Cs2KLi3Se3O12 [Imm2, orthorhombic] / PBEsol (remark: doubtful: the cell and its end members may not have kept one structure) / energy relative to the composition-weighted average of CsLiSeO4 and KLiSeO4 in their F-43m forms -1.651 meV/atom